{"formula": "BiInSe3", "sg": "R3m, no. 160", "xc": "a photodiode's simulation (drift-diffusion, with HSE06's gap and carriers and r²SCAN+rVV10's spectrum)", "photodiode 3 dB bandwidth [GHz]": 3.99, "bandwidth × quantum efficiency [GHz]": 3.98, "saturation photocurrent density [A/cm²]": 869.3, "QE (λ = 850 nm) [%]": 100}